Calculated properties

Task: estimate the r2SCAN result for a CrNb2CN2(010) slab [Imm2] (6.5 Å thick).
Answer: density of states N(E) averaged over approximately EF ± 0.2 eV 0.400 states/eV per atom, spin polarization near the Fermi level 23.28 % and largest local spin magnetic moment μ_spin 3.091 μ_B

Q: What does LDA give for a freestanding sheet of ordered In0.5Ga0.5S [R3m] (layer count 4) (remark: doubtful)?
A: The CBM depth below vacuum is 5.63 eV.

Task: estimate the PBE result for VCoCu [I4mm].
Answer: ΔHf 0.00 eV/atom

Q: What does HSE06@PBE give for a freestanding sheet of indium monotelluride [P6_3/mmc] (layer count 2)?
A: The CBM depth below vacuum is 3.88 eV.